First-principles data

1. Sn2Ge3 (space group C2/m, #12): r2SCAN meta-GGA density of states within about 0.4 eV of the Fermi level 0.045 states/eV per atom, highest zone-centre vibration of the computed cell 269.0 cm⁻¹
2. Hf2Mn2Al3 (space group P6/mmm): r2SCAN+SOC (remark: not the ground state) density of states within about 0.4 eV of the Fermi level 0.672 states/eV per atom, largest spin moment on one atom 3.726 μB, largest orbital moment on one atom, in size 0.042 μB